Calculated properties

PBE0-D3(BJ)//ωB97X-D3(BJ) predicts that the gas-phase dissociation AlCl(OMe) → AlCl + OCH3 (remark: not checked against measurements) has a bond dissociation energy at 0 K of 2.75 eV.

transition-state theory on ωB97M-V//r²SCAN+rVV10 predicts that tetrakis(dimethylamido)hafnium adsorbed on a full inhibitor layer of trimethoxy(propyl)silane (bound by Si(nPr)(OMe)3 + H* → SiC5H13O2* + CH4O; 1.6 per nm²) on amorphous Ta2O5 film surface with an areal OH density of 4.7/nm² (1.27 nm² cell, gas at 10 Pa) (remark: not checked against measurements; one patch of a glass that a learned potential made; the slab has a lower form; with estimated vibrations) has a log10 of the equilibrium fractional coverage by the intact molecule, ignoring reactions (250 °C) of -6.7.

r2SCAN predicts that an In atom (neighbours O at 2.06, 2.11, 2.19 and 2.19 Å; nearest metal Zn at 2.68 Å; 2.32 Å from the defect) with the most spin in its sphere at an O vacancy (charge +1; the missing O was bonded to 2 In and 2 Zn; nearest metals Zn at 2.0 Å, In at 2.3 Å, Zn at 2.5 Å, In at 2.9 Å and Zn at 3.3 Å) in amorphous In-Zn-O with In:Zn = 1:5 (remark: a learned potential made the glass; it may ionize in a larger cell; this form is never the stable one in HSE06) has a net s spin on the atom (in its PAW sphere) of 0.057 electrons, a net p spin on the atom (in its PAW sphere) of 0.027 electrons and a net d spin on the atom (in its PAW sphere) of 0.010 electrons.

RPBE//rev-vdW-DF2 predicts that the reaction Al(CH3)2* + MoF5* → Al(CH3)2F* + MoF4* on Mo(110) (remark: only an estimate, as no saddle converged) has an activation barrier from the separately adsorbed reactants of 0.23 eV.

HSE06-D3//r²SCAN+rVV10 predicts that SiH(NMe2)3 adsorbed on α-cristobalite SiO2(101) with 2.4 OSiMe3 and 2.4 OH per nm² (coverage 0.61 per nm², intact) (remark: not checked against measurements; distant slab atoms move, so it may depend on the cell's size; one of several forms of this termination) has an adsorption energy (negative if bound) of -0.73 eV.

r²SCAN+rVV10//rev-vdW-DF2 gives the reaction Al(N(CH3)2)* + H* → Al* + HN(CH3)2* on Al-terminated Al3Ta(110) (remark: the same calculation in rev-vdW-DF2 missed its lab check; a lower minimum lies just before the saddle) an activation barrier from the separately adsorbed reactants of 1.09 eV.

scalar-relativistic LDA gives an isolated Mg⁰–Hf⁰ atom pair (lowest electronic state found, relative to the separate atoms) (remark: not checked against measurements) an interaction energy (0.25 Å apart) of 8220.5 eV, an interaction energy (0.3 Å apart) of 5227.2 eV, an interaction energy (0.35 Å apart) of 3465.9 eV, an interaction energy (0.4 Å apart) of 2397.3 eV, an interaction energy (0.45 Å apart) of 1710.6 eV and an interaction energy (0.5 Å apart) of 1242.3 eV.

rev-vdW-DF2//r²SCAN+rVV10 predicts that the reaction Mo(CO)6 → Mo(CO)6* (between the inhibitors) at a full inhibitor layer of isopropanol (bound by iPrOH → C3H7O* + ½ H2; 4.0 per nm²), less one molecule per cell, on clean W(110) (1.48 nm² cell) (remark: not checked against measurements; the inhibitors move aside, over an unknown barrier) has a reaction energy (from the separated reactants to the adsorbed products) of -3.80 eV.